Tl2S (P-3m1) by HSE06+D3 -> formation energy -0.33 eV/atom [experiment: Tl2S (anti-CdI2 type): formation enthalpy -97 kJ/mol]
BaMn2Sb2 (P-3m1) by DFT-r2SCAN -> formation energy -0.70 eV/atom
Re2PtC (P-6m2) by DFT-r2SCAN -> formation energy 0.05 eV/atom
OsBeGe (Fdd2) by DFT-r2SCAN -> formation energy -0.19 eV/atom